## CdLuAsS (R3m)
AM05 results
calculated lowest direct bandgap: 1.291 eV

## RuAl2 (I4/mmm), -2.25% uniaxial strain along [110]
vdW-DF2 results
remark: without LO-TO splitting
highest phonon wavenumber at q = 0 (without LO–TO splitting): 413 1/cm

## NbPdGe (P-6m2)
r2SCAN meta-GGA results
bulk resistivity × MFP, c direction: 9.564 10⁻¹⁶ Ω m²

## tetragonal IrTaTi2 (P42/mmc, #131)
DFT (PBEsol) results
D(E) averaged from about 0.2 eV below to about 0.2 eV above EF: 1.033 states/eV per atom
shear modulus (VRH average): 68.28 GPa
E_Hill: 184.7 GPa
elastic stiffness coefficient c11: 327.7 GPa
elastic stiffness coefficient c12: 148.8 GPa
elastic stiffness coefficient c13: 138.6 GPa

## Ga4NP2As (P-4m2)
PET-OMat-S (machine-learned potential) results
atomic volume: 18.9 Å³/atom

## tetragonal Mn3Nb2Sc (P4/mmm, #123), 8 GPa
HSE12s results
remark: doubtful: the cells may be in different spin or electronic states, so their differences needn't come from the stated change
min. optical phonon freq. at Γ (imag. as negative): 91.63 1/cm

## AlB2-type ScB2, uniaxial ε_[0001] = +3%, ε⊥ = 0
DFT-LDA results
D(E) averaged from about 0.2 eV below to about 0.2 eV above EF: 0.330 states/eV per atom
⟨vF⟩: 5.873 10⁵ m/s
ΔE vs. the undeformed cell: 10.26 meV per atom
axial stress under uniaxial loading (tensile positive): 11.13 GPa

## monoclinic ordered In0.2Al0.8Sb0.4P0.6 (Cm, #8)
r2SCAN meta-GGA results
heat of formation: -0.45 eV/atom

## monoclinic InSbS4 (P2/m, #10), ε_[010] = -1.5%, uniaxial
HSE06+D3 results
a: 6.055 Å
cell length b: 3.593 Å
lattice parameter c: 6.389 Å
mass per unit volume: 4.359 g cm⁻³
⟨dNN⟩: 2.513 Å
shortest In–neighbor distance in the first coordination shell: 2.585 Å

## tetragonal Rb2AsOF5 (I4mm, #107), (110) in-plane biaxial strain of +1%
HISS results
calculated lowest direct bandgap: 6.517 eV

## rhombohedral WNb2C2 (R3m, #160)
r2SCAN meta-GGA results
heat of formation: -0.47 eV/atom

## orthorhombic ZnCaSrAs2 (Cmc21, #36)
rev-vdW-DF2 results
calculated lowest direct bandgap: 0.656 eV

## trigonal Al2Mo3Ta3C4 (P-3m1, #164)
r2SCAN meta-GGA results
heat of formation: -0.38 eV/atom

## orthorhombic ordered YP0.75Sb0.25 (Cmmm, #65)
r2SCAN meta-GGA results
remark: without LO-TO splitting
highest phonon wavenumber at q = 0 (without LO–TO splitting): 296 1/cm

## tetragonal AlAg2Cu (I4/mmm, #139)
HSE06 hybrid DFT results
remark: doubtful: it relaxed to a cell whose proportions differ from the given one's by over 8%
atomic volume: 15.5 Å³/atom

## trigonal BeSrSbH (P3m1, #156), ε_[0001] = +3%, uniaxial
SOGGA11 results
min. optical phonon freq. at Γ (imag. as negative): 106.1 1/cm

## orthorhombic FeF4 (Cmmm, #65)
HSE06 hybrid DFT results
remark: not the ground state; doubtful: the result may have an error that comes from the set-up or the analysis
largest local spin magnetic moment μ_spin: 3.392 μB

## Rb2PdH6 (Fm-3m), +1.6% uniaxial strain along [110], other dimensions held
DFT-LDA results
ΔE vs. the undeformed cell: 0.160 meV per atom
axial stress under uniaxial loading (tensile positive): 0.455 GPa

## Z phase (CrTaN), (100) in-plane biaxial strain of +0.5%
HSE06 hybrid DFT results
D(E) averaged from about 0.2 eV below to about 0.2 eV above EF: 0.270 states/eV per atom
ΔE vs. the undeformed cell: 1.103 meV per atom
mean in-plane stress σ∥ (positive = tensile): 3.131 GPa

## orthorhombic PtY2Si (Amm2, #38)
HISS results
calculated band gap: 0.00 eV

## tetragonal NiSiP2 (P-4m2, #115)
revTPSS results
D(E) averaged from about 0.2 eV below to about 0.2 eV above EF: 0.381 states/eV per atom
⟨vF⟩: 5.184 10⁵ m/s

## trigonal BaGe2Te3 (P-3m1, #164)
PET-OMAD-S (machine-learned potential) results
elastic stiffness coefficient c44: 41.83 GPa
ν (Hill average): 0.255
polycrystalline longitudinal elastic wave velocity vl: 3.491 km s⁻¹
vt (polycrystal): 2.003 km s⁻¹
Debye temperature from elastic constants: 211.2 K

## trigonal ordered Mg0.25Hg0.25Zn0.5Te (P3m1, #156)
HSE06 hybrid DFT results
min. optical phonon freq. at Γ (imag. as negative): 25.68 1/cm

## rhombohedral Sn2PbSrO6 (R3, #146)
DFT (PBEsol) results
vt (polycrystal): 2.376 km s⁻¹
Debye temperature from elastic constants: 321.9 K